DFT results

pristine molybdenum (110) substrate, surface Mo atom (bonded to 10 Mo, and to O and N of the adsorbate; level with the adsorbate-free surface's top heavy atom) beside intact adsorbed NO, coverage 0.89 per nm² by r2SCAN+rVV10 → minimum Mo–Mo bond length 2.66 Å, longest Mo–Mo bond length 3.29 Å, Mo–O bond length to the adsorbate 2.05 Å, Mo–N bond length to the adsorbate 2.21 Å